Calculated properties

[r2SCAN meta-GGA] CePd2Sn2 (P21/m): Bader partial charge averaged over Ce sites = 1.58 e, Bader partial charge averaged over Pd sites = -0.93 e, Bader partial charge averaged over Sn sites = 0.14 e
[r2SCAN meta-GGA] Y2Mo3O12 (P-421m): electron effective mass m* = 2.00 m₀
[r2SCAN meta-GGA] Y2RhAgC (P4/mmm): L* (CIELAB colour) = 72, color coordinate a* = 1, CIELAB b* = -7, C* (CIELAB color) = 7
[r2SCAN meta-GGA] WMo2 (Fmmm): ΔE_f = 0.0 eV/atom